Simulation summary

Compound; Symmetry; Functional; Result
Ca2TiS4; Cmmm, no. 65; r²SCAN; net moment 0.00 μB/atom
double perovskite Ba2PrTaO6; C2/m, no. 12; r²SCAN; "density 7.17 g/cm³; energy above competing phases -39 meV/atom"
LiPtCrO4; Imma, no. 74; HSE06; calculated band gap 3.30 eV
V3Co2P; Fd-3m, no. 227; r²SCAN; "density 7.01 g/cm³; energy above competing phases 143 meV/atom; cohesive energy 4.84 eV/atom; states at Fermi level 0.51 per eV per atom"